First-principles data

r2SCAN predicts that monoclinic NaGdCuI5 (space group C2) has a net magnetic moment μ of 0.88 μB per atom.